Computed values

r2SCAN+rVV10 run on amorphous Si3N4 with surface densities of 4.3 NH2 and 4.3 NH per nm², reaction N-H* + Hf(OtBu)4 → N-Hf(OtBu)3* + tBuOH (Hf(OtBu)4 = tetrakis(tert-butoxo)hafnium), A = 2.33 nm² per cell (remark: not checked against measurements; its edge-sharing tetrahedra may be unusually reactive; one patch of a glass that a learned potential made; the slab has a lower form) finished: reaction energy with the products still adsorbed, referenced to the separated reactants = -1.31 eV, ΔE_rxn (separated reactants → separated products) = -0.61 eV, gaseous product desorption energy = 0.70 eV
ωB97M-V//r2SCAN+rVV10 run on HCl adsorbed on an amorphous Si2N2O surface terminated with 1.7 NH2, 3.4 OH and 3.4 NH groups per nm², 0.85 intact molecules per nm² (remark: not checked against measurements; one small patch, and a learned potential made the glass; the surface is metastable, as it has a lower form; at best metastable, as a reacted form is lower in r2SCAN+rVV10) finished: E_slab+ads − E_slab − E_ads,free = -0.45 eV
optB86b-vdW on r2SCAN geometries run on B2Zr (P6/mmm), nickel diffusing interstitially (remark: not checked against measurements) finished: migration energy in the (001) plane = 1.67 eV, 3D migration barrier = 1.94 eV, relative energy of the true interstitial configuration, referenced to the most stable configuration with the atom on a host site = 1.39 eV, Em for the direct interstitial mechanism, solute never residing on a host site = 0.28 eV
r2SCAN+rVV10 run on OH/H-terminated Ge(100)-(2×1) (one of each per dimer, all OH on the same side of the dimer row), band of the Ge-O stretch of OH bonded to Ge (4 modes per cell), in-plane cell area of 1.3 nm² finished: d_avg of the bonds involved in the stretching mode = 1.806 Å, Cartesian IFC between the bonded atoms in the bond direction = 18.7 eV/Å²
PBEsol on r2SCAN geometries run on interstitial Mg in 42% H a-SiC:H, energetically preferred site of each cell, arithmetic mean over cells (remark: not checked against measurements; the glass is a bond-switching model) finished: transition level ε(0/+2) measured from the VBM = 0.55 eV
PBEsol run on AlN(10-10) with 1 ML NH2 atop surface Al and 1 ML H atop surface N (one per site), band of the Al-N stretch of NH bonded to Al and Hf (mixed with the Hf-N stretch of NH bonded to Al and Hf; wag of NH2 bonded to Al and Hf; one mode per cell) at the reacting site after the step N-H* + HfCl4 → N-HfCl3* + HCl, in-plane cell area of 0.9 nm² (remark: the product may have lower forms) finished: d_avg of the bonds involved in the stretching mode = 1.842 Å
transition-state theory on r2SCAN+rVV10 run on clean W(110), reaction Zr(NMe2)4 → C8H23N4Zr* + H* (by C-H scission; Zr(NMe2)4 = tetrakis(dimethylamido)zirconium) at a full inhibitor layer of butanethiol (bound by BuSH → C4H9* + S* + ½ H2; 2.7 per nm²), surface cell area 1.48 nm², p = 10 Pa (remark: not checked against measurements; with estimated vibrations) finished: Arrhenius activation energy at 250 °C, relative to the adsorbed state = 0.22 eV, log10 of the frequency factor for reaction of the adsorbed molecule in s⁻¹ at 250 °C = 8.0, log k (base 10, k in s⁻¹) for the surface reaction from the adsorbed state at 250 °C = 5.9, log kb (base 10, backward reaction, s⁻¹) at 250 °C = 10.0, log10 γ (γ = reaction probability per collision) at 250 °C = -8.8
r²SCAN run on dangling bond on a Ge atom bound to three Si atoms in the vicinity of the unstrained Si0.75Ge0.25(001)–SiO2 interface, 0.5 Å into the Si0.75Ge0.25 from interface 2, total charge 0, reaction: Ge• + H2 → Ge-H + H (remark: one path at one site in one model; the end was held apart, and is no minimum; a doubtful saddle; no saddle lies above both ends; only H's modes are counted; the same calculation in HSE06 missed its lab check) finished: vibrational zero-point term in the forward activation barrier for ¹H = -0.100 eV, ZPE(TS) − ZPE(initial state), D isotope = -0.071 eV, zero-point energy correction to the reverse barrier for hydrogen = 0.000 eV, zero-point shift of the backward barrier, ²H = 0.000 eV, zero-point energy correction to the reaction energy, with hydrogen = -0.100 eV, ZPE correction to the reaction energy (D) = -0.071 eV
HSE06 run on wurtzite OZn, oxygen–zinc divacancy, charge +2, spin 1, about Cs symmetry, nucleus: Zn with 4 O at 1.94 to 2.01 Å, 2.01 Å from the atom with the most spin, mean of 2 alike, the lower in isotropic coupling's size of 2 such (remark: the isotropic part lacks core polarization) finished: isotropic part of the zinc-67 hyperfine coupling = -9.42 MHz, axial hyperfine parameter b(⁶⁷Zn) (where A∥ = a + 2b) = -0.93 MHz
HSE06 ΔSCF on r2SCAN+rVV10 geometries run on bare amorphous InGaZnO4, surface In atom (bonded to 4 O, and to Cl of the adsorbate; 1.1 Å below the adsorbate-free surface's top heavy atom) beside intact adsorbed GaCl3, coverage 0.86 per nm² (remark: its lab check passed, but had no case like this; one small patch, and a learned potential made the glass; partly dissociated, with a bond stretched by over 18%) finished: In 3d5/2 core-level shift with respect to the substrate line = 0.05 eV
RPBE + dilute-defect thermodynamics run on Al3Nb (I4/mmm), tetragonal D0_22, Al excess of 0.2 at.% (remark: the same calculation in r2SCAN missed its lab check on diffusion in compounds; a lower path may exist) finished: effective activation energy for divacancy-mediated diffusion along the c axis at 300 °C (formation + migration) = 5.38 eV
rev-vdW-DF2 run on the reaction Ru(cymene)(chd)* → Ru(cyclo[CH2CHCHCHCHCH])(cymene)* + H* on Ru(0001) precovered with 10.1 H per nm², 1.59 nm² cell, chd: 1,3-cyclohexadiene, cymene: p-cymene (remark: this method missed its lab check on clean surfaces' barriers; the search may have missed a lower arrangement of the layer; any barrier to entering the layer is left out) finished: apparent activation barrier, referenced to the gas-phase reactant = -0.76 eV